DFT results

Formula	Symmetry	Method	Mixing enthalpy with respect to Ibam Ba₂CdAs₂ and Ibam Ba₂CdP₂ [meV atom⁻¹]
orthorhombic Ba₂CdAsP	Ima2	HSE06	1.969